Computed values

At the r2SCAN+rVV10 level, an oxygen vacancy close to the interface between SiO2 and the polar faces of 4H-SiC (model 3) (0.7 Å into the amorphous SiO2 from interface 1, the Si face, (0001), of 4H-SiC against SiO2, total charge 0, reaction: among the atoms of Si-Si + H2, a step that breaks H-H and forms Si-H and Si-H) (remark: one path at one site in one model; not checked against measurements) shows an energy of the reaction-path starting point relative to the neutral site and H2 at infinite separation of -0.11 eV and a final-state energy relative to the isolated neutral site and gas-phase H2 of -2.05 eV. At the r2SCAN+rVV10 level, a near-interface O vacancy at SiO2 on fully relaxed Si0.25Ge0.75(001) (0.1 Å into the Si0.25Ge0.75 from interface 1, total charge 0, reaction: Si-Si + H2 → Si-H + H-Si) (remark: one path at one site in one model; may include a change elsewhere in the stack; the reactants have a lower arrangement; not checked against measurements) shows an energy of the reaction-path starting point relative to the neutral site and H2 at infinite separation of 0.04 eV.